Computed values

trigonal Cd6SSe5 (space group P31m); PBEsol+D3 (remark: doubtful: it includes the strain energy of another functional's geometry); enthalpy of formation -0.55 eV per atom
monoclinic Ba3AuAg3 (space group C2/m); SevenNet-0 (machine-learned potential); enthalpy of formation -0.45 eV per atom
Mg2AgGaSe4 (space group I-42m); SevenNet-l3i5 (machine-learned potential); enthalpy of formation -0.84 eV per atom
rhombohedral InSbGeTe4 (space group R3m); DFT (LDA) (remark: doubtful: it includes the strain energy of another functional's geometry); enthalpy of formation -0.16 eV per atom
monoclinic Sb2SSeI2 (space group Pm), ultrathin sheet, 1 monolayer; PBEsol+D3(BJ) (remark: doubtful: it includes the strain energy of another functional's geometry); enthalpy of formation -0.36 eV per atom
hexagonal KMo3Te3 (space group P63/m); optB86b-vdW (remark: doubtful: it includes the strain energy of another functional's geometry); enthalpy of formation -0.48 eV per atom
GaAl2P3 (space group Cc); DFT (r2SCAN); enthalpy of formation -0.67 eV per atom
cubic Sr6ZrO8 (space group Fm-3m); vdW-DF2; enthalpy of formation -3.33 eV per atom